DFT-LDA run on orthorhombic Ba2 Ca1 Ge2 Mg1 (Pmc2₁) (remark: doubtful: it includes the strain energy of another functional's geometry) finished: enthalpy of mixing ΔH_mix from the Pnma end members BaCaGe and BaMgGe = 2.127 meV atom⁻¹